Crystal & Case & Functional & Mean static permittivity (at fixed strain) & Lowest principal static permittivity (at fixed strain) & Middle principal static permittivity (at fixed strain) & Highest principal static permittivity (at fixed strain) \\
\hline
monoclinic Hf$_{0.5}$Zr$_{0.5}$O$_{2}$ (P21/c) alloyed with Y and Nb at 12.5% and 12.5% of the metal sites, respectively & 0 GPa, Hf$_{12}$Zr$_{12}$Y$_{4}$Nb$_{4}$O$_{64}$ quasirandom supercell, single configuration & DFT-PBEsol & 21.1 & 17.0 & 21.9 & 24.3 \\